First-principles data

When O₆PbSr₂Ti (space group No. 123) is calculated with MACE-MPA-0 (machine-learned potential), the volume is 14.0 A^3/atom. When CoCuNi₂ (space group No. 160) (+1.2% [112̄0] uniaxial strain) is calculated with GGA-PBE, the volume is 11.2 A^3/atom. When Cr₂O₂Se₂Zn (space group No. 8) (ferromagnetic configuration) is calculated with GGA-PBEsol, the volume is 15.5 A^3/atom. We ran MACE-MPA-0+D3(BJ) (machine-learned potential) on TiSi3O8 (space group P-3m1) (P3m1 order with 20% unlike pairs) and found that its volume is 18.7 A^3/atom. We ran SevenNet-0 (machine-learned potential) on Au₂CsSc₃Te₆ (space group No. 12) (+1.5% [010] uniaxial strain) and found that its volume is 31.6 A^3/atom. When Fe3Ga3N4Cl4 (space group Imm2) (+2.4% biaxial strain in the (001) plane) is calculated with MACE-MPA-0 (machine-learned potential), the volume is 15.4 A^3/atom. When CsGdGeS₄ (space group No. 19) is calculated with PBE+U, the volume is 29.2 A^3/atom. We ran GGA-PBE on C₅Ti₃VW (space group No. 160) and found that its volume is 10.0 A^3/atom. When Li2CuInAs2 (space group R3m) (at 10 GPa) is calculated with GGA-PBEsol, the volume is 16.0 A^3/atom. We ran PET-OMat-S (machine-learned potential) on C₂Nb₂Sr (space group No. 10) (-2% (001) biaxial strain) and found that its volume is 17.1 A^3/atom. We ran GGA-PBEsol on PdPt₃Si₄ (space group No. 6) (+3.6% (100) biaxial strain) and found that its volume is 15.4 A^3/atom. We ran GGA-PBE on CoErPb (space group No. 186) and found that its volume is 20.7 A^3/atom.